Computed values

monoclinic NiCu2Se3 in Cc was studied in DFT (r2SCAN), where its ⟨V_Bader⟩(Cu) equals 14.2 Å³, its ⟨V_Bader⟩(Ni) equals 13.5 Å³ and its ⟨V_Bader⟩(Se) equals 25.7 Å³.